First-principles data

LuScTa$_{2}$O$_{8}$ (lutetium scandium tantalum oxide) (P2) | r2SCAN (remark: doubtful) | directional harmonic mean hole mass ⟨1/m$_{h}$*⟩⁻¹ 2.181 mₑ
ScTaO4 (P-4m2), on the lattice of VTaO4 | MS2 | directional harmonic mean hole mass ⟨1/m$_{h}$*⟩⁻¹ 1.074 mₑ
Ti$_{3}$SnO$_{8}$ (titanium tin oxide) (C2/m) | LDA | directional harmonic mean hole mass ⟨1/m$_{h}$*⟩⁻¹ 2.230 mₑ
Mo$_{2}$W$_{2}$SSe$_{7}$ (Pm), +3% biaxial strain in the (001) plane | r2SCAN+rVV10 | directional harmonic mean hole mass ⟨1/m$_{h}$*⟩⁻¹ 0.723 mₑ
InBe$_{2}$N$_{2}$Cl (P$\bar{6}$m2) | PBEsol (remark: doubtful) | directional harmonic mean hole mass ⟨1/m$_{h}$*⟩⁻¹ 0.855 mₑ
ScGe2SbTe5 (P3m1) | GLLB-SC | directional harmonic mean hole mass ⟨1/m$_{h}$*⟩⁻¹ 0.121 mₑ
TlCsIBr (P4/mmm) | LDA | directional harmonic mean hole mass ⟨1/m$_{h}$*⟩⁻¹ 0.418 mₑ | Hill shear modulus 6.60 GPa | polycrystalline Young's modulus (Hill) 17.67 GPa
C$_{2}$Si$_{3}$O$_{10}$ (C2) | PBE (remark: doubtful) | directional harmonic mean hole mass ⟨1/m$_{h}$*⟩⁻¹ 4.053 mₑ
Pb$_{4}$MgSe$_{3}$Te$_{2}$ (Cm), +2.25% shear strain between [100] and [010] | LDA | directional harmonic mean hole mass ⟨1/m$_{h}$*⟩⁻¹ 0.199 mₑ
anhydrite II (CaSO$_{4}$), +0.5% biaxial strain in the (100) plane | PBEsol (remark: doubtful) | directional harmonic mean hole mass ⟨1/m$_{h}$*⟩⁻¹ 3.550 mₑ
cubic perovskite ZnKF$_{3}$, -0.75% uniaxial strain along [001] | PBEsol (remark: doubtful) | directional harmonic mean hole mass ⟨1/m$_{h}$*⟩⁻¹ 1.113 mₑ | uniaxial normal stress (compression negative) -0.912 GPa
Ba$_{2}$NI (R$\bar{3}$m) | LDA | directional harmonic mean hole mass ⟨1/m$_{h}$*⟩⁻¹ 1.406 mₑ